## Mo3S5Te [Cm]
rVV10 results
enthalpy of formation: -0.82 eV per atom

## RhClI2 [C2/m], 2D sheet, 2 layers thick
r2SCAN+D3(BJ) results
calculated electronic band gap: 1.26 eV

## Cu2ZnCdGa2S6 [P1]
DFT (r2SCAN) results
compression modulus: 77 GPa

## Y-Zn-In compound Y8Zn2In [C2/m], (110) face, film thickness 4.8 Å
PET-OMAD-S (machine-learned potential) results
specific surface energy: 0.99 J/m^2

## lanthanum iron iridium silicide (LaFeIrSi2) [I-4m2], (100) face, film thickness 10.2 Å
PBEsol+DMFT results
largest long-lived d-shell local moment in the paramagnetic state: 1.803 Bohr magnetons
largest instantaneous d-electron local moment: 2.245 Bohr magnetons
quasiparticle mass enhancement: 3.056

## barium hafnium oxide (Ba2HfO4) [I4/mmm], (001) face, film thickness 20.0 Å
PBE0@PBE results
ionisation energy: 5.32 eV

## HfSn2S2Se4 [C2/m], 2D sheet, 2 layers thick
r2SCAN+D3(BJ) results
cleavage energy E_cl: 0.31 J/m^2

## nickel aluminum phosphide (NiAlP) [F-43m]
DFT (LDA) results
remark: doubtful: it includes the strain energy of another functional's geometry
enthalpy of formation: -0.61 eV per atom